Calculated properties

r²SCAN+rVV10//rev-vdW-DF2 run on step SiH4* + F* → SiH3* + HF* on Mo(321) with a preadsorbed F coverage of 10.8 nm⁻², 1.11 nm² cell (remark: the same calculation in rev-vdW-DF2 missed its lab check on clean surfaces' barriers; the layer rearranges into a higher form than its reference, and a lower one may exist) finished: reverse activation barrier from the separately adsorbed products = 1.05 eV
r²SCAN+rVV10//rev-vdW-DF2 run on reaction CO2* → CO* + O* on Si-terminated tetragonal MoSi2(112) precovered with 9.7 CO per nm², 1.24 nm² cell (remark: the same calculation in rev-vdW-DF2 missed its lab check on clean surfaces' barriers; the surface itself rearranges; the layer rearranges into a lower form than its reference; an adsorbed state may be short-lived; the layer has a lower arrangement that the search missed; the layer rearranges into a higher form than its reference, and a lower one may exist; may include a further rebuilding of the surface; the products may have a lower form, or attract; the top lies below the separated reactants or products) finished: reverse activation barrier from the separately adsorbed products = -0.13 eV
RPBE//rev-vdW-DF2 run on surface reaction CH3CH2I_ads → CH2CH2I_ads + H_ads on Ru(0001) with 9.8 × 10¹⁴ cm⁻² of preadsorbed CO, 1.02 nm² cell (remark: an adsorbed state may be short-lived; only an estimate, as no saddle converged; further bonds break past the saddle) finished: reverse activation barrier from the separately adsorbed products = 0.36 eV
RPBE//rev-vdW-DF2 run on H transfer to the surface (Si3H8* → SiH3SiHSiH3* + H*) on the Si-terminated NiSi2(111) slab with a preadsorbed Ni layer of 15.6 atoms nm⁻², 1.15 nm² cell (remark: the surface itself rearranges; an adsorbate has partly split; an adsorbed state may be short-lived; the barrier may be far too high, as the path may not begin at the reactant's lowest pose) finished: reverse activation barrier from the separately adsorbed products = 0.04 eV
RPBE//rev-vdW-DF2 run on Si3H8(ads) → SiH3SiHSiH3(ads) + H(ads) on Mo3Si(110) (Si termination, Si precoverage 8.9 nm⁻²), 1.35 nm² cell (remark: the barrier may be too low, as DFT didn't follow the whole path) finished: reverse activation barrier from the separately adsorbed products = 1.73 eV, energy of the transition state relative to the gas-phase reactant = 0.99 eV
r²SCAN+rVV10//rev-vdW-DF2 run on reaction Cu(P(CH3)3)(acac)* → Cu(P(CH3)3)* + acac* on Al-terminated θ-CuAl2(001) precovered with 10.9 Al per nm², 1.83 nm² cell, acac: acetylacetonate (remark: the same calculation in rev-vdW-DF2 missed its lab check on clean surfaces' barriers; the surface itself rearranges; the layer rearranges into a higher form than its reference, and a lower one may exist; the saddle has no imaginary mode on a rigid slab; an earlier saddle may be higher) finished: reverse activation barrier from the separately adsorbed products = 1.69 eV
RPBE//rev-vdW-DF2 run on reaction SiH2SiH2* → 2 SiH2* on Ni-terminated δ-Ni2Si(100) (axes b < a < c) precovered with 13.4 Si per nm², 1.05 nm² cell (remark: the barrier may be too high, as the path starts above the reactants' lowest state; the saddle has no imaginary mode on a rigid slab) finished: reverse activation barrier from the separately adsorbed products = 1.10 eV, energy of the transition state less that on the clean surface, both relative to the gas = 1.81 eV
optB88-vdW//rev-vdW-DF2 run on splitting of surface-bound NiCl2 into surface-bound NiCl and Cl on the Al/Ni-terminated (110) face of NiAl already carrying 12.8 adsorbed aluminum atoms per square nanometer, 0.94 nm² cell (remark: the same calculation in rev-vdW-DF2 missed its lab check on clean surfaces' barriers; the surface itself rearranges) finished: reverse activation barrier from the separately adsorbed products = 0.53 eV